Simulation summary

With r²SCAN+rVV10, we obtain for 6.25 cat.% Gd + 3.12 cat.% Ge co-doped tetragonal Hf₀.₅Zr₀.₅O₂ (P42/nmc) with compensating O vacancies on 1.56% of O sites (zero stress, one Zr₁₅Hf₁₄Gd₂GeO₆₃ special quasirandom structure (SQS)) (remark: this method missed its lab check) an average low-frequency dielectric constant at constant strain of 35.2, a smallest principal component of the clamped static dielectric tensor of 20.6, an intermediate principal static dielectric constant at constant strain of 40.6 and a largest principal static relative permittivity ε^S of 44.4.
With HSE06 hybrid DFT, we obtain for the Hf–vacancy complex (HfAl–VAl) in 2H-AlN (charge 0, spin 1, about Cs symmetry, nucleus: N with 4 Al at 1.89 to 1.90 Å, 2.89 Å from the atom with the most spin, mean of 2 alike) a ¹⁴N Fermi contact hyperfine constant of 1.84 MHz, a ¹⁴N anisotropic hyperfine constant b (A∥ = a + 2b) of 0.97 MHz, an e²Qq/h (¹⁴N) of -0.06 MHz, an atomic spin population (Voronoi partitioning) of 0.032 electrons, a site-projected net spin of s character (PAW sphere) of 0.002 electrons and a p contribution to the site's PAW-sphere spin magnetisation of 0.024 electrons.
With harmonic transition-state theory on optB88-vdW//rev-vdW-DF2, we obtain for SiHCl₃* → SiCl₃* + H* on Co-precovered Co/Si-terminated CoSi(100) (20.5 Co/nm²) (lateral cell area: 1.17 nm²) (remark: the same calculation in rev-vdW-DF2 missed its lab check on clean surfaces' barriers; the path may rise further; only an estimate, as no saddle converged; may be too fast, as any rise to the separated fragments isn't counted; further bonds break past the saddle) a log10 γ at 300 °C, γ = reaction probability per gas-surface collision of -1.8.
With r2SCAN meta-GGA, we obtain for the P–Ti complex (PSi–TiHf) in HfSiO₄ (space group I4₁/amd) (charge 0, C2v symmetry, local vibrational mode: the highest of 2) (remark: its lab check passed, but had no case like this; may lie within the host's longitudinal optical band) a ν_harm of 1137 1/cm.